r²SCAN + SOC predicts that K6Na3GaSb4 (P63/mmc) has a valence-band spin splitting of 0.00 meV, a spin-splitting coefficient α_VB of 0.00 eV Å, a spin splitting Δ_CB of 0.00 meV and a spin-splitting parameter α of the conduction band of 0.00 eV Å.
r²SCAN+rVV10 predicts that NaCuIn2Se4 (I-4, No. 82) has a zz component of the Na electric-field-gradient tensor in its principal axis system of 0.022 ×10²¹ V/m², an asymmetry parameter η of the Na EFG tensor of 0.00, a magnitude of the Na quadrupole coupling constant of 0.055 MHz, a highest-frequency Na NQR line of 0.028 MHz, a zz component of the Cu electric-field-gradient tensor in its principal axis system of 1.87 ×10²¹ V/m² and an asymmetry parameter η of the Cu EFG tensor of 0.00.
r2SCAN predicts that Ca2Ni4Ge3As (P4mm, No. 99) has a Ca 3d contribution to N(E_F) in states per eV per Ca atom of 0.35, a Ni 3d contribution to N(E_F) in states per eV per Ni atom of 0.75, a Ge 4s contribution to N(E_F) in states per eV per Ge atom of 0.045, a Ge 4p contribution to N(E_F) in states per eV per Ge atom of 0.40, an As 4s contribution to N(E_F) in states per eV per As atom of 0.036 and an As 4p contribution to N(E_F) in states per eV per As atom of 0.40.
r2SCAN predicts that Ni3PtAl4 (P4/mmm, No. 123) has a density of states at the Fermi level with spin-orbit coupling of 0.39 per eV per atom and an E_coh with spin-orbit coupling of 4.89 eV per atom.
r2SCAN predicts that Sc2RhAl (Fm-3m, No. 225) has a reflectance at 450 nm of 40 %, a reflectance at 550 nm of 29 %, a reflectance at 633 nm of 31 % and a reflectance at 650 nm of 34 %.
r2SCAN gives TiNi6Zn3 (P21/m, No. 11) a mean Ti Bader volume of 9.2 Å^3, a mean Ni Bader volume of 12.2 Å^3 and a mean Zn Bader volume of 11.1 Å^3.
r2SCAN predicts that Y7Pt5In6Ge3 (P-6, No. 174) has a formation energy of -1.0 eV per atom.
r2SCAN gives OsSbTe (P21/c, No. 14) a 5d-projected electron count per Os site in the occupied bands of 7.2, an occupied Os 5d band center relative to the valence band maximum of -2.26 eV, a 5s-projected electron count per Sb site in the occupied bands of 1.7, an occupied Sb 5s band center relative to the valence band maximum of -9.21 eV, a 5p-projected electron count per Sb site in the occupied bands of 3.2 and an occupied Sb 5p band center relative to the valence band maximum of -3.13 eV.
r2SCAN predicts that Ag3TiBr2F6 (C2/m) has a net magnetization of 0.1 μB/atom.
r2SCAN gives Ca2AgGe3 (Fmmm, No. 69) an unscreened free-carrier plasma energy ħω_p of 2.03 eV, a lowest principal unscreened plasma frequency of 1.63 eV, a lowest plasmon energy of 13.13 eV, a solar absorptance of an opaque sample of 55 %, a luminous transmittance T_lum for a 10 nm thin film of 21 % and a hyperbolic bandwidth of 0.00 eV.
r2SCAN gives BaPd4In6 (I-42m) a bulk resistivity times mean free path along the axis where the product is largest of 24.1 ×10⁻¹⁶ Ω m².
r²SCAN+rVV10 predicts that La2YMgN (P4/mmm, No. 123) has an ω_p of 3.46 eV, an rms Fermi velocity ⟨v_F²⟩^(1/2) of 3.77 ×10⁵ m/s, a ρλ of 16.3 ×10⁻¹⁶ Ω m², an ω_p,min of 3.12 eV, an ω_p,max of 3.61 eV and a resistivity scaling figure of merit ρλ for the best axis of 14.7 ×10⁻¹⁶ Ω m².